Al1 N1, Zr-on-Al substitution adjacent to a Hf-on-Al substitution, charge +1, spin 1/2, about C1 symmetry, nucleus: Zr with 4 N at 2.04 to 2.10 Å, part of the defect and with the most spin / DD-PBE0 on HSE06 geometries (remark: hardly checked against measurements for such a metal; the orbital term is left out, and may be large; the isotropic part lacks core polarization) / axial hyperfine parameter b of ⁹¹Zr (defined by A∥ = a + 2b) -27.1 MHz
the reaction HCOOH* → COOH* + H* on Mo(321) precovered with 3.6 N(CH3)2 per nm², 1.11 nm² cell / r2SCAN+rVV10//rev-vdW-DF2 (remark: the same calculation in rev-vdW-DF2 missed its lab check on clean surfaces' barriers; any barrier to entering the layer is left out) / E_TS relative to the gas-phase reactant -1.64 eV
SiO2 on the polar planes of SiC (4H polytype), O atom (bonded to 2 Si at 1.62 to 1.65 Å with an angle of 122°; 2.3 Å from the defect's centre; 3.0 Å into the amorphous SiO2 from the interface at the Si face (0001) of 4H-SiC) at a Si dangling bond (backed by three O) with added Cl (charge 0; 5.0 Å into the amorphous SiO2 from the interface at the Si face (0001) of 4H-SiC) in a stack / PBEsol ΔSCF on HSE06 geometries (remark: atoms' shifts narrowly missed their lab check; one small model of the interface) / O 1s chemical shift from the average binding energy in the bulk-like region of the amorphous SiO2 in the absence of the defect -0.03 eV / O 1s ΔBE (initial-state part, ref. mean BE inside a-SiO2 without the defect) 0.25 eV / core-hole relaxation contribution to the O 1s chemical shift vs. the defect-free a-SiO2 interior average -0.28 eV
layer of atomic N on the ferromagnetic Co(0001) surface, N coverage of 4.2 atoms/nm² / RPBE on rescaled rev-vdW-DF2 geometries (remark: the same calculation in rev-vdW-DF2 missed its lab check on pure metals) / average N adsorption energy referenced to gaseous NH3 less 3/2 H2, negative if exothermic 0.79 eV
amorphous Ga-Zn oxide (Ga:Zn = 5:1), O atom (bonded to 2 Ga and 1 Zn; 2.78 Å from the defect) at an O vacancy holding one H (charge -1; as H on metal; the missing O was bonded to 3 Ga; nearest metals Ga at 1.8 Å, Ga at 1.8 Å, Ga at 2.5 Å, Ga at 3.4 Å and Ga at 3.7 Å) / HSE06 on r2SCAN geometries (remark: such values missed their lab check; a learned potential made the glass; metals trap two of the electrons) / ¹⁷O quadrupolar coupling constant C_Q 6.42 MHz
gas-phase reaction PtF5 → PtF4 + F / a collision-limit estimate on CCSD(T)//PBE0-D3(BJ) (remark: not checked against measurements; spin-orbit coupling is treated only roughly; the program warned about an electronic state) / log10 of the upper-bound first-order rate constant (s⁻¹) in the high-pressure limit at 200 °C 2.8 / log10 of the upper-bound first-order rate constant (s⁻¹) in the high-pressure limit at 300 °C 5.2 / log10 of the upper-bound first-order rate constant (s⁻¹) in the high-pressure limit at 400 °C 6.9
fluorinated (0001)-oriented alpha-phase Al2O3, fluorine areal density 10.2×10¹⁴ cm⁻², reaction Al* + 3 F* + THF(g) → Al vacancy + AlF3(THF)(g) at a top Al atom (originally bonded to 3 F and 3 O), reconstructed surface, 1.37 nm² cell / r2SCAN+rVV10 (remark: not checked against measurements; the surface has many rebuilt forms, and lower ones may exist) / overall reaction energy per removed atom 2.99 eV
initially bare hexagonal La2O3(0001), after replacing 1.7 O per nm² by 2 Cl each, removal of one surface atom as LaCl3(g), 1.20 nm² cell / rev-vdW-DF2//r2SCAN+rVV10 (remark: not checked against measurements; an upper bound) / minimum removal energy over the sites sampled, any ligands coming from the surface 6.68 eV